DFT results

When a C atom (bonded to N and 3 C; one of 2 alike) of intact adsorbed W(NtBu)2(NMe2)2 on surface-hydroxylated m-HfO2(-111) (2.3 OH_t and 2.3 OH_br per nm²) (θ = 0.57 nm⁻²) is calculated with HSE06 ΔSCF on r²SCAN+rVV10 geometries (remark: not checked against measurements; at best metastable, as a reacted form is lower), the core-level C 1s binding-energy shift (relative to C bonded to N and 3 C in gaseous W(NtBu)2(NMe2)2) is 0.10 eV.
When a C atom (in C5H14OSbSeSi; bonded to 3 H and C) of the adsorbed product of the step O-Sb(OEt)2* + Se(SiMe3)2 → O-Sb(OEt)(Se(SiMe3))* + SiMe3(OEt) (earlier: Sb(OEt)3 binds at O-H and loses OEt as EtOH) on (101) surface of α-cristobalite SiO2 with a single-silanol density of 4.9 nm⁻² (θ = 0.61 nm⁻²) is calculated with r²SCAN ΔSCF on r²SCAN+rVV10 geometries (remark: not checked against measurements; the product may have lower forms; less sure, as electrons probably drifted into a level that the hole pulls down), the core-level C 1s binding-energy shift (relative to C bonded to 3 H and C in gaseous Sb(OEt)3) is -0.17 eV and the final-state (screening) part of the C 1s shift (relative to C bonded to 3 H and C in gaseous Sb(OEt)3) is -0.69 eV.
We ran RPBE ΔSCF on r²SCAN+rVV10 geometries on a C atom (bonded to 3 C) of intact adsorbed Ru(EtCp)2 on bare Cu(100) slab (θ = 0.99 nm⁻²) (remark: not checked against measurements; partly dissociated, with a bond stretched by over 18%) and found that its core-level C 1s binding-energy shift (relative to C bonded to 3 C and Ru in gaseous Ru(EtCp)2, after adding the adsorbate-free surface's work function) is -1.01 eV.
We ran r²SCAN ΔSCF on C on B's site next to a vacancy of N in h-BN (P63/mmc) (at the measured lattice, charge -2, atom: C with 2 B at 1.48 to 1.55 Å and 1 N at 1.85 Å, part of the defect) (remark: such values missed their lab check) and found that its C 1s binding energy minus that of carbon substituting for nitrogen in charge state -1 is 1.89 eV, its C 1s BE shift due to initial-state effects, relative to the C-on-N defect at q = -1 is 2.47 eV and its final-state contribution to the C 1s core-level shift relative to C on the N site in charge state -1 is -0.58 eV.
When a C atom (in C2H5S; bonded to 2 H, C and S) of reacted EtSH (split into C2H5S (on Y) and H (on O)) on hydroxylated bixbyite Y2O3(111), with 3.1 bridging OH per nm² (coverage 0.52 per nm²) is calculated with HSE06 ΔSCF on r²SCAN+rVV10 geometries (remark: not checked against measurements; other products may be lower), the C 1s core-level shift vs. C bonded to 2 H, C and S in gas-phase EtSH is -2.23 eV.
When a C atom (bonded to H and 2 C; one of 4 alike) of intact adsorbed benzotriazole on Mo(110) with one threefold-site O atom per two top-layer Mo atoms (2×1 periodicity) (θ = 0.89 nm⁻²) is calculated with PBEsol ΔSCF on r²SCAN+rVV10 geometries (remark: not checked against measurements), the core-level C 1s binding-energy shift (relative to C bonded to H and 2 C in gaseous benzotriazole, a mean over 4 such atoms, after adding the adsorbate-free surface's work function) is -1.23 eV.
When a C atom (in C16H41HfN4; bonded to 2 H, N and C; C-N 1.47 Å, C-C 1.53 Å) of reacted Hf(NEt2)4 (turned into C16H41HfN4 (with H from the slab, on O)) on a-Al2O3 (7.2 OH/nm²) (θ = 0.45 nm⁻²) is calculated with HSE06 ΔSCF on r²SCAN+rVV10 geometries (remark: not checked against measurements; one small patch, and a learned potential made the glass; the surface is metastable, as it has a lower form; other products may be lower), the core-level C 1s binding-energy shift (relative to C bonded to 2 H, N and C in gaseous Hf(NEt2)4, a mean over 8 such atoms) is -0.60 eV.
We ran PBEsol ΔSCF on r²SCAN+rVV10 geometries on a C atom (bonded to 3 H and C; one of 8 alike) of intact adsorbed Hf(NEt2)4 on bare Ru(0001) slab (θ = 0.63 nm⁻²) (remark: not checked against measurements) and found that its core-level C 1s binding-energy shift (relative to C bonded to 3 H and C in gaseous Hf(NEt2)4, after adding the adsorbate-free surface's work function) is -0.21 eV.
We ran HSE06 ΔSCF on r²SCAN geometries on Ga_Si–F_C in 4H-CSi (P6_3mc, No. 186) (4H polytype, charge +2, on the Si site with 4 C at 1.89 to 1.90 Å and the C site with 4 Si at 1.89 Å, atom: C with 3 Si at 1.85 to 1.88 Å and 1 Ga at 1.93 Å, 1.9 Å from the defect) (remark: such values missed their lab check) and found that its ΔEB(C 1s) relative to the same site in the perfect lattice is 0.44 eV and its C 1s core-level shift with respect to the site-averaged pristine bulk value is 0.46 eV.
When a C atom (in C9H17N2Zr; bonded to 3 H and N; one of 4 alike) of the adsorbed product of the step Ge-H* + ZrCp(NMe2)3 → Ge-Zr(C5H5)(NMe2)2* + HNMe2 on Ge(100)-(2×1), with one H on each dimer atom (coverage 0.78 per nm²) is calculated with HSE06 ΔSCF on r²SCAN+rVV10 geometries (remark: not checked against measurements; the product may have lower forms), the C 1s binding energy shift with respect to C bound to 3 H and one N in gas-phase CpZr(NMe2)3 is -0.31 eV.
We ran r²SCAN ΔSCF on HSE06 geometries on a C atom (bonded to 1 C at 1.67 Å and 3 Si at 1.93 to 1.94 Å; bonded to the added C; 5.1 Å into the 4H-SiC from the interface) at C on Si's site (charge 0; 3.7 Å into the 4H-SiC from the interface) in a stack of nitrided 4H-SiC(11-20)/SiO2 stack (remark: atoms' shifts narrowly missed their lab check; one small model of the interface) and found that its EB(C 1s, with defect) − EB(C 1s, same atom without defect) is 0.64 eV.
When a C atom (bonded to 2 H, O and C; C-O 1.41 Å, C-C 1.51 Å; one of 2 alike) of intact adsorbed Si(OEt)4 on bare β-Si3N4 (0001) surface (θ = 0.67 nm⁻²) is calculated with r²SCAN ΔSCF on r²SCAN+rVV10 geometries (remark: not checked against measurements; the surface is metastable, as it has a lower form; partly dissociated, with a bond stretched by over 18%), the C 1s core-level shift (CLS) vs. gas-phase TEOS C bonded to 2 H, O and C is 0.50 eV, the initial-state part of the C 1s shift (relative to C bonded to 2 H, O and C in gaseous Si(OEt)4) is 1.69 eV and the final-state (screening) part of the C 1s shift (relative to C bonded to 2 H, O and C in gaseous Si(OEt)4) is -1.19 eV.